According to rev-vdW-DF2, SiHMe3 adsorbed on bare Cu(111) (associative (non-dissociative) adsorption at 1.14 nm⁻²) has a shortest bond from adsorbate H to surface Cu of 1.73 Å.